Computed values

Task: estimate the r2SCAN ΔSCF on r2SCAN+rVV10 geometries result for a surface O atom (bonded to H and Si, and to Al of the adsorbate; donating an H bond to O; level with the adsorbate-free surface's top heavy atom) beside the adsorbed product of the step O-AlMe(OiPr)* + O3 → O-Al(OiPr)(CH2-OOOH)* (earlier: AlMe2(OiPr) monomer binds at O-H and loses Me as CH4) on α-cristobalite SiO₂(101) slab with single (Q3) silanols at a coverage of 4.9 nm⁻² (coverage 0.61 per nm²) (remark: its lab check passed, but had no case like this; the product may have lower forms).
Answer: core-level O 1s binding energy (from the vacuum level of the adsorbate-free surface, calibrated to one measured line) 539.34 eV, core-level O 1s binding-energy shift (relative to the substrate's own line) 1.36 eV, initial-state part of the O 1s shift (relative to the substrate's own line) 1.28 eV and final-state (screening) part of the O 1s shift (relative to the substrate's own line) 0.08 eV